We ran DFT-PBE on yttrium orthoaluminate(11-20) in R-3c (slab thickness = 10.5 Å) and found that its electron affinity is 2.5 eV.
When P incorporated on the S sublattice (P_S) in Zn3SSe2 in P3m1 (1 out of 4) is calculated with DFT-r2SCAN, the lattice constant a is 3.944 Å, the lattice constant c is 9.645 Å, the mean distance from the doped site to its 4 nearest neighbours is 2.321 Å and the change in volume per atom is 0.047 %.
When a neutral Pb-on-Ti antisite defect (Pb_Ti) (site 1 of 2) in CaPbTi2O6 in P4mm (simulation box of 40 atoms) is calculated with DFT-HSE06, the calculated widest gap near the Fermi level is 3.230 eV and the calculated gap between filled and empty levels is 3.230 eV.
When trirutile zinc antimonate(0 0 1) (slab thickness = 18.7 Å) is calculated with PBE+D3, the ionization energy is 7.1 eV.
When Ba3SrAg8As8 in I4/mmm is calculated with DFT-PBE, the calculated band gap is 0.0 eV.
We ran DFT-PBEsol on the (110) surface of Ga2NAs in C2/m (3.4 Å film) and found that its electron affinity is 4.2 eV.
When InGaNSb(11-20) in P3m1 (slab thickness = 3.9 Å) is calculated with DFT-r2SCAN, the calculated band gap is 1.7 eV.
When beta-silicon carbide is calculated with RPBE, the calculated band gap is 1.4 eV. Measurements on it find a band gap of 2.36 eV (3C, 298 K).
We ran DFT-PBEsol on Hf2ZrTiO8 in P-42m (remark: doubtful: the cell and its end members may not have kept one structure) and found that its energy of mixing from HfZrO4 and HfTiO4 in the Pban structure is -8.054 meV/atom.
When a neutral Cu vacancy in MgCuSn in F-43m (24-atom cell) is calculated with DFT-PBEsol (remark: doubtful), the density of states within about 0.4 eV of the Fermi level is 0.336 states/eV per atom.
We ran DFT-PBE on Cd3Zn2S3Se2(11-20) in R3m (slab thickness = 6.1 Å) and found that its calculated band gap is 1.8 eV.
When Sn2Ge2SeTe3(0 1 0) in Cm (slab thickness = 4.3 Å) is calculated with RPBE, the ionization energy is 4.4 eV.